compound & space group & case & theory & remark & result \\
\hline
Ca2Pd3 & Cmce & (110) surface, 9.4 Å film & PBEsol & - & surface energy per unit area 1.26 J m-2 \\
Ba$_3$MoO$_6$ & R$\bar{3}$ & - & PET-MAD-S 1.6+D3(BJ) (machine-learned potential) & - & volume 18.2 Å^3/atom \\
Pb$_4$SnSe$_2$Te$_3$ & Cm & (010) facet, film thickness 4.4 Å & r2SCAN+rVV10 & doubtful: it includes the strain energy of another functional's geometry & surface energy per unit area 0.32 J m-2 \\
SrRu$_2$O$_6$ & P$\bar{3}$1m & Se incorporated on the O sublattice (SeO), 1 of 18 replaced & r²SCAN & - & computed HOMO-LUMO gap 0.000 eV \\
Y$_3$PdZn$_3$Ge$_2$ & P31m & - & LDA & - & average DOS within approximately ±0.4 eV of the Fermi level 0.409 states/eV per atom \\
CoCuIn$_2$ & P4/mmm & neutral In on the Co site (InCo), supercell of 32 atoms & r²SCAN & - & average DOS within approximately ±0.4 eV of the Fermi level 0.326 states/eV per atom; degree of spin polarisation around E$_F$ 0.92 %; net spin magnetisation per cell 1.113 μB; max. atomic spin moment m$_s$ 1.092 μB \\
TaW$_5$Mo$_4$ & P4/mmm & - & r2SCAN+SOC & - & average DOS within approximately ±0.4 eV of the Fermi level 0.457 states/eV per atom \\
VCd$_3$Ga$_3$ & R$\bar{3}$m & - & HSEsol & - & volume 18.2 Å^3/atom \\
BaSi2 & C2/m & Ge substituting for Si (site 2 of 2), 1 in 16 & optPBE-vdW & doubtful: it includes the strain energy of another functional's geometry & substitution energy E$_{sub}$ -0.19 eV \\
Hf$_2$FeIr$_2$CoGa$_2$ & P$\bar{4}$m2 & - & N12 & - & max. atomic spin moment m$_s$ 0.949 μB \\
Mg2AuSn & P4/mmm & (110) surface, 6.9 Å film & r²SCAN & doubtful & average DOS within approximately ±0.2 eV of the Fermi level 0.448 states/eV per atom \\
MgHg$_2$Zn$_2$Se$_5$ & I$\bar{4}$m2 & - & MACE-MPA-0 (machine-learned potential) & - & lowest optical phonon frequency at Γ (imaginary shown as negative) 21.99 cm-1 \\
La$_6$SbAs$_2$Br$_6$ & P$\bar{3}$1m & - & r2SCAN+D3(BJ) & - & average DOS within approximately ±0.4 eV of the Fermi level 0.368 states/eV per atom; ΔE$_{mix}$ vs. P$\bar{3}$m1 La$_2$SbBr$_2$ and P$\bar{3}$m1 La$_2$AsBr$_2$ 7.269 meV atom⁻¹ \\
CoPt & - & (001) surface slab, roughly 7 Å in thickness, outermost Pt sites occupied by Rh & r²SCAN & doubtful & average DOS within approximately ±0.2 eV of the Fermi level 1.011 states/eV per atom \\
V$_2$TiO$_5$ & Cmcm & (010) facet, film thickness 9.6 Å & HSE12 & - & electron affinity 3.38 eV \\
Sr2Cu2CoO2Se2 & I4/mmm & - & LDA+SOC & - & net spin moment 0.21 μ_B/atom \\
Ga$_6$AlAs$_7$ & R3 & neutral As vacancy (VAs) (site 3 of 3), supercell of 42 atoms & PBEsol & doubtful & net spin magnetisation per cell 0.234 μB; max. atomic spin moment m$_s$ 0.035 μB \\
Sc$_3$Si & Pnma & (100) facet, film thickness 10.7 Å & r²SCAN & - & surface energy per unit area 1.60 J m-2 \\
MoSTe & Pmmn & 2D sheet, 1 ML & r2SCAN+D3(BJ) & - & cleavage energy 0.41 J m-2 \\
In$_6$Al$_2$P$_5$Sb$_3$ & Pm & neutral In vacancy (VIn) (site 6 of 6), supercell size: 32 atoms, reference: pure elements & AM05 & doubtful: it includes the strain energy of another functional's geometry & ΔE$_f$ 3.52 eV \\
Pd$_2$Ga$_2$Cd & P$\bar{3}$m1 & - & r²SCAN & - & average DOS within approximately ±0.4 eV of the Fermi level 0.371 states/eV per atom \\
Bi$_2$Te$_3$ & - & neutral Te vacancy (VTe) (site 3 of 3) in a sheet, supercell of 30 atoms & BLYP & - & electron affinity 3.79 eV \\
BeCdZn$_2$S$_4$ & R3m & neutral Zn on the Be site (ZnBe), supercell of 32 atoms & HSE06 & - & computed largest E$_g$ near the Fermi energy 2.865 eV; computed HOMO-LUMO gap 2.865 eV \\
D022 NbAl$_3$ & - & Mn incorporated on the Nb sublattice (MnNb), 1 of 9 replaced & PBEsol & - & average DOS within approximately ±0.4 eV of the Fermi level 0.190 states/eV per atom; degree of spin polarisation around E$_F$ 7.69 %; net spin magnetisation per cell 1.827 μB; max. atomic spin moment m$_s$ 2.102 μB \\